Crystal, Symmetry, System, Method, Total energy per atom referenced to zero strain [meV/atom], "σ (uniaxial, tension positive) [GPa]"
InAl3P3Sb, Pmm2, +1% [001] uniaxial strain, rSCAN, 0.519, 0.738